crystal	space group	measured	theory	result
cubic NdNiO<sub>3</sub>	-	NdNiO3 (perovskite, Pnma): ordered moment = 2 μB (for Nd, 0.2 K, large-moment Nd site)	PBE	average DOS within approximately ±0.2 eV of the Fermi level 1.661 states/eV per atom; spin polarization ratio near the Fermi energy 88.21 %; largest local spin magnetic moment μ<sub>spin</sub> 2.860 μ_B
Pb2ZnSe3	I4/mmm	-	PBE	formation energy from the elements -0.5 eV per atom
monoclinic Mn<sub>2</sub>TeSe<sub>2</sub>O<sub>8</sub>	C2/c	-	r2SCAN	magnetization M 0.0 μ_B/atom
TaW2	I4/mmm	-	PBE	average DOS within approximately ±0.2 eV of the Fermi level 0.408 states/eV per atom; mean magnitude of the group velocity on the Fermi surface 7.367 10⁵ m/s